DFT results

We ran r²SCAN on Pd2Ge3 (space group Pnma) and found that its Pd 4d electron count per atom (filled states) is 9.2, its mean energy of the filled palladium 4d states measured from the Fermi level is -3.97 eV, its Ge 4s electron count per atom (filled states) is 1.5, its mean energy of the filled germanium 4s states measured from the Fermi level is -8.46 eV, its Ge 4p electron count per atom (filled states) is 2.5 and its mean energy of the filled germanium 4p states measured from the Fermi level is -3.49 eV.